MoSn2O6 (001) (#136), 4.9 Å thick
functional: DFT-PBEsol
density of states within about 0.2 eV of the Fermi level: 0.382 states/eV per atom
largest spin moment on one atom: 0.000 μB

VRu3, (111)-cut slab, ~9 Å thick, outermost Ru replaced by Zn
functional: MS-B86bl
density of states within about 0.2 eV of the Fermi level: 0.635 states/eV per atom

Au2CuZn4 (R-3m), (0001) surface, 6.8 Å film
functional: DFT-HSE06
remark: doubtful
density of states within about 0.2 eV of the Fermi level: 0.219 states/eV per atom

Zr4AlAs (101) (#124), 6.3 Å thick
functional: DFT-PBEsol
density of states within about 0.2 eV of the Fermi level: 1.149 states/eV per atom